Calculations on cubic Ti2PbSrO6 (Fm-3m, no. 225) with PBEsol (remark: doubtful) yield a hole mass (harmonic mean over directions) of 1.352 m_e.
With PBEsol, we obtain for orthorhombic ordered Hf0.25Ti0.75O2 (C222, no. 21) (remark: doubtful) a hole mass (harmonic mean over directions) of 2.372 m_e.
With PBEsol, we obtain for Cd3ZnTe2Se2 (Cmm2) (+1% biaxial strain in the (010) plane) a hole mass (harmonic mean over directions) of 0.105 m_e.
With PW91, we obtain for a sheet of CdF2 (+1% biaxial strain in its plane) (remark: doubtful) a hole mass (harmonic mean over directions) of 3.402 m_e.
Experiment gives unstrained SiC (alpha, wurtzite, P63mc) a hole mass of 1 m_e (300 K). Calculations on 15R-silicon carbide (R3m, no. 160) (+0.75% shear strain between [0001] and [11-20]) with GFN1-xTB (tight binding) yield a hole mass (harmonic mean over directions) of 0.917 m_e.
Calculations on trigonal RbCs5Br6 (P-3m1, no. 164) with PBE+D3(BJ) yield a hole mass (harmonic mean over directions) of 1.726 m_e.
With LDA, we obtain for monoclinic Zn5HgTe6 (Cm, no. 8) (-3% biaxial strain in the (100) plane, other dimensions held) a hole mass (harmonic mean over directions) of 0.172 m_e.
With PBE+D3(BJ), we obtain for monoclinic ordered Ga1.5Al0.5Se3 (Cm, no. 8) (remark: doubtful) a hole mass (harmonic mean over directions) of 0.815 m_e.
Calculations on trigonal ZnPbSeTe (P3m1, no. 156) (on the lattice of PbCdSeTe) with LDA yield a hole mass (harmonic mean over directions) of 0.524 m_e.
Calculations on monoclinic ordered W0.5Mo0.5O3 (Pm, no. 6) (+1% biaxial strain in the (001) plane) with LDA (remark: doubtful) yield a hole mass (harmonic mean over directions) of 1.735 m_e.
Calculations on orthorhombic Na2GeO3 (sodium germanate) (Cmc2_1, no. 36) (+3% biaxial strain in the (001) plane) with GLLB-SC yield a hole mass (harmonic mean over directions) of 3.780 m_e.
Calculations on rhombohedral BiNbNa2O6 (R-3, no. 148) with revPBE yield a hole mass (harmonic mean over directions) of 3.734 m_e.
With PBEsol+U, we obtain for tetragonal SnTiCa2O6 (P4mm, no. 99) (remark: doubtful) a hole mass (harmonic mean over directions) of 1.570 m_e.
With PBE, we obtain for cubic ZrHfBa2O6 (Fm-3m, no. 225) a hole mass (harmonic mean over directions) of 1.145 m_e.
Calculations on monoclinic SnCl4 (tin tetrachloride) (P2/c, no. 13) with PBE (remark: doubtful) yield a hole mass (harmonic mean over directions) of 1.928 m_e.
With PBEsol, we obtain for monoclinic ordered In0.5Al1.5O3 (Cm, no. 8) (+0.8% biaxial strain in the (001) plane) (remark: doubtful) a hole mass (harmonic mean over directions) of 1.463 m_e.